First-principles data

Formula & Symmetry & Case & Functional & Remark & Result \\
\hline
amorphous InGaZnO4 with a low mass density of 5.53 g cm⁻³ & - & O atom (bonded to 1 In, 1 Ga and 1 Zn; 3.40 Å from the defect) at interstitial H (charge +1; as a hydroxyl; nearest metals Zn at 2.5 Å, In at 2.6 Å, Zn at 2.6 Å, Ga at 2.7 Å and Zn at 2.9 Å) & r²SCAN & not checked against measurements; a learned potential made the glass; the structure isn't a minimum in HSE06; includes a lasting rearrangement of the glass; without the cell's charged background, about 0.2 eV higher per unit of positive charge; with the core hole its sign may differ & initial-state O 1s binding-energy shift (relative to its element's mean in the defect-free film) -0.17 eV; initial-state O 1s binding-energy shift (relative to the same atom without the defect) 0.17 eV \\
initially bare wurtzite ZnO(10-10), after replacing 4.5 O per nm² by S & - & 1.34 nm² cell & r2SCAN+rVV10 & - & number of broken back bonds in the cell 0.0 \\
clean W(110) surface & - & reaction HfI4 → HfI3* + I* at a full inhibitor layer of pyridine (bound by pyridine → C5H4N* + ½ H2; 4.7 per nm²), 1.48 nm² supercell, gas pressure 10 Pa & transition-state theory on rev-vdW-DF2//r2SCAN+rVV10 & not checked against measurements; from a constrained structure, not a true saddle; the inhibitors move aside, over an unknown barrier; the product can fall back, so it assumes a further step that takes 1 s; with estimated vibrations & log10 of the net rate per site in s⁻¹, ignoring competing reactions (150 °C) -18.9; log10 of the net rate per site in s⁻¹, ignoring competing reactions (250 °C) -18.0; log10 of the net rate per site in s⁻¹, ignoring competing reactions (350 °C) -17.4 \\
the gas-phase reaction MoOF4 + Si(OH)2(OSiH3)2 → Mo(OSi(OH)(OSiH3)2)(OH)F4 & - & second reactant: a molecular model of a geminal silanol; surface modeled: silica & ωB97X-D3(BJ) & - & activation entropy at 298 K and 1 bar (from separated reactants, singlet path) -193.2 J/(mol K); zero-point contribution to the activation enthalpy (from separated reactants, singlet path) -5.3 kJ/mol \\
a shorted capacitor of wurtzite AlN (0001) between Pt(001) electrodes & - & 8 cation planes thick, fcc Pt strained to fit the film, abrupt single-domain model, at the interface that the polarization points away from & r2SCAN+rVV10 & not checked against measurements & distance from the film's outermost cations to the electrode's first plane 2.58 Å; buckling of the electrode's first plane 0.40 Å; Bader charge of the nearer half of the electrode 1.23 e/nm²; mean Bader charge of the film's outermost N -1.95 e; greatest height of the film's N beyond its outermost cations 0.56 Å \\
C & Fd-3m & Cl on C's site, charge 0, spin 3/2, about C2v symmetry, nucleus: C with 3 C at 1.48 to 1.49 Å and 1 Cl at 2.05 Å, with the most spin, mean of 2 alike & DD-PBE0 on HSE06 geometries & the ground state is unsure & isotropic ¹³C hyperfine coupling a 48.1 MHz; axial ¹³C hyperfine coupling b (A∥ = a + 2b) 23.6 MHz; net spin on the atom (in its Voronoi cell) 0.565 electrons \\
SiO2(101) (α-cristobalite, 4.9 single silanols/nm²) & - & band of the antisymmetric Mo-Cl stretch of Cl bonded to Mo (the higher in wavenumber of 2 such; one mode per cell) at the reacting site before the step O-MoCl4* + NH3 → O-MoCl3(NH2)* + HCl (earlier: MoCl5 binds at O-H and loses Cl as HCl), cell area 1.6 nm² & rev-vdW-DF2 & such values missed their lab check in r2SCAN+rVV10 & harmonic wavenumber 423 cm-1 \\
indium gallium oxide (amorphous, 3 In per 1 Ga) & - & O atom (bonded to 2 In and 1 Ga; to 3 In and 1 Ga without the defect; 2.48 Å from the defect) at an O vacancy (charge +2; the missing O was bonded to 3 In and 1 Ga; nearest metals In at 2.4 Å, In at 2.4 Å, In at 2.7 Å, Ga at 3.0 Å and Ga at 3.5 Å) & r²SCAN & not checked against measurements; a learned potential made the glass; includes a lasting rearrangement of the glass; without the cell's charged background, about 0.2 eV higher per unit of positive charge; with the core hole its sign may differ & initial-state O 1s binding-energy shift (relative to its element's mean in the defect-free film) -0.01 eV; initial-state O 1s binding-energy shift (relative to the same atom without the defect) -0.30 eV \\
gallium zinc oxide (amorphous, 1 Ga per 1 Zn) & - & O atom (bonded to 2 Ga and 2 Zn; 3.93 Å from the defect) at interstitial H (charge -1; as a hydroxyl; nearest metals Zn at 2.5 Å, Ga at 2.6 Å, Zn at 2.6 Å, Zn at 2.6 Å and Zn at 2.6 Å) & r²SCAN & such values missed their lab check; a learned potential made the glass; it may ionize in a larger cell; metals trap two of the electrons, and in HSE06 such forms are almost never as stable as charge +1; includes a lasting rearrangement of the glass & quadrupole coupling C_Q of ¹⁷O 3.18 MHz; field-gradient asymmetry η 0.73 \\
amorphous Si3N4 & - & one N2 molecule, at one cell's lowest site, centred 2.52 Å from the nearest atom of the undisturbed glass, closest contact N to N 2.39 Å & r2SCAN on r2SCAN+rVV10 geometries & not checked against measurements; a learned potential made the glass; for the intact gas, which may also react with the glass & solution energy (from the free gas, negative if bound) 1.54 eV \\
hydroxylated monoclinic HfO2(-111) surface (2.3 terminal OH/nm², 2.3 bridging OH/nm²) & - & C atom (in C7H9Ru; bonded to 2 H and 2 C) of the adsorbed product of the step O-H* + Ru(EtCp)(dmpd) → O-Ru(EtCp)* + Hdmpd (dmpd = 2,4-dimethylpentadienyl), 0.76 nm⁻² coverage & r2SCAN on r2SCAN+rVV10 geometries & the product may have lower forms & Bader charge of C (ground state) 0.06 e; Bader charge of C (with the core hole, counting its charge) -1.07 e; adsorbate's gain of Bader electrons with the core hole (which overstates the charge transfer) 0.17 \\
EtCpH adsorbed on Ru(10-11) & - & EtCpH: 1-ethylcyclopentadiene & r2SCAN+rVV10//rev-vdW-DF2 & the same calculation in rev-vdW-DF2 missed its lab check & adsorption energy (negative if bound) -3.35 eV; formation energy (against CH4(g) and H2(g)) 4.68 eV \\
amorphous In-Zn oxide (In:Zn = 1:5) & - & O atom (bonded to 1 In and 3 Zn; 3.53 Å from the defect) at interstitial H (charge -1; as H on metal; nearest metals Zn at 1.7 Å, Zn at 1.9 Å, Zn at 2.3 Å, Zn at 2.6 Å and Zn at 3.1 Å) & HSE06 on r2SCAN geometries & such values missed their lab check; a learned potential made the glass; usually not the lowest form at this charge & quadrupole coupling C_Q of ¹⁷O -2.12 MHz \\
D0a TiCu3 & - & r2SCAN-optimized geometry with lattice parameters a < c < b & HSE06 + Boltzmann transport with a constant mean free path & the same calculation in r2SCAN missed its lab check; the mean Hall coefficient's sign depends on the scattering that is assumed; so anisotropic that a polycrystal's value can lie far from the mean & ordinary weak-field Hall coefficient at 295 K (negative if electron-like) (field along a) -0.212 ×10⁻¹⁰ m³/C; ordinary weak-field Hall coefficient at 295 K (negative if electron-like) (field along b) 0.795 ×10⁻¹⁰ m³/C; ordinary weak-field Hall coefficient at 295 K (negative if electron-like) (field along c) 1.74 ×10⁻¹⁰ m³/C; ordinary weak-field Hall coefficient at 295 K (negative if electron-like) (averaged over directions) 0.774 ×10⁻¹⁰ m³/C \\
adsorbed Ir monomer on fully H-capped Si(111) (one H per topmost Si) & - & - & PBEsol & the same calculation in r2SCAN+rVV10 missed its lab check on barriers; the search for paths was incomplete; a saddle lies slightly off the traced path; it lies within the top layers, so is no ordinary adatom & hopping diffusion barrier in the easiest direction 0.834 eV \\
fluorite-type LuH2 & Fm-3m & structure optimized with r2SCAN & PBEsol & - & mean Fermi velocity 7.34 ×10⁵ m/s \\
hydroxyl-terminated α-Al2O3(0001) (15.3 μ-OH/nm²) & - & band of the O-H stretch of hydrogen-bonded OH bonded to two Al (the lower in wavenumber of 2 such; one mode per cell) at the reacting site after the step O-H* + O-MoF5* → (O)2MoF4* + HF (earlier: MoF6 binds at O-H and loses F as HF), cell area 1.4 nm² & PBEsol & the product may have lower forms & mean length of the stretching bonds 0.990 Å \\
wurtzite Al0.67Sc0.33N(0001) film sandwiched between two Al(111) electrodes under short-circuit boundary conditions & - & 8 cation planes thick, ordered alloy with zigzag chains of the rarer cation, fcc Al strained to fit the film, abrupt single-domain model, with 1/3 F added for each outermost cation at its top interface, polarized away from the top interface & TASK on r2SCAN+rVV10 geometries & not checked against measurements; an electrode reconstructed & out-of-plane electric field in the film (negative if it opposes the polarization) -4.3 MV/cm \\
Nb3B2 & P4/mbm & - & rev-vdW-DF2 & not checked against measurements & harmonic free energy of formation at 200 °C -0.645 eV/atom; harmonic free energy of formation at 300 °C -0.640 eV/atom; harmonic free energy of formation at 400 °C -0.635 eV/atom \\
isolated system of one neutral gallium atom and one neutral rhenium atom & - & energetically most favorable electronic state identified & scalar-relativistic r2SCAN & - & highest occupied orbital energy (0.35 Å apart) -5.73 eV; highest occupied orbital energy (0.4 Å apart) -5.43 eV; highest occupied orbital energy (0.45 Å apart) -5.38 eV; highest occupied orbital energy (0.5 Å apart) -5.24 eV; highest occupied orbital energy (0.6 Å apart) -5.56 eV; highest occupied orbital energy (0.7 Å apart) -5.30 eV \\
ferroelectric LiNbO3 & - & substitutional indium on the lithium site (In_{Li}), dopant-favourable growth limit, (Δμ_In, Δμ_Li) = (0, -2.17) eV with respect to the elements & r2SCAN with HSE06 band edges & not checked against measurements & formation energy with Fermi level at valence band top (charge +2) -6.84 eV; formation energy with Fermi level in mid gap -1.81 eV \\
H-covered silicon (001) surface with 2×1 periodicity, apart from the reaction site, containing one C atom in the nearest like top-layer site not bonded to the reaction site & - & reaction Cl* + H* → HCl(g) (recombinative desorption) at the two atoms of one dimer (Si-Cl and Si-H), 2.36 nm² surface cell & r2SCAN+rVV10 & this method missed its lab check on barriers; the saddle may be that of another motion & activation barrier 2.78 eV; reverse barrier (from the adsorbed products) 0.00 eV; overall barrier (largest rise from any state to a later one, desorption included) 3.03 eV \\
gas-phase reaction SiMe3(NMe2) → SiMe3 + NMe2 & - & - & r2SCAN-D4//PBE0-D3(BJ) & not checked against measurements & bond dissociation enthalpy at 298 K 360.4 kJ/mol \\
CF4 adsorbed on Si0.5Ge0.5(100)-(2×1), with one H on each dimer atom & - & coverage 0.82 per nm², intact & ωB97M-V//r2SCAN+rVV10 & not checked against measurements; one random arrangement of the alloy & adsorption energy (negative if bound) -0.21 eV \\